Formula  Symmetry  System  Functional  On-site force constant (stiffest axis, with all other atoms held) [eV/Å²]  On-site force constant (middle axis, with all other atoms held) [eV/Å²]  On-site force constant (softest axis, with all other atoms held) [eV/Å²]
4H-SiC  P63mc  C on Si's site next to O on C's site, 4H polytype, charge +2, Cs symmetry, atom: the defect's O, with 3 Si as neighbours  DFT-r2SCAN  15.9  15.0  9.75
silicon  -  interstitial fluorine atom complexed with a substitutional tin impurity (F_i–Sn_Si), charge -1, C3v symmetry, atom: the defect's F, with 1 Si as neighbours  DFT-r2SCAN  7.75  4.35  4.25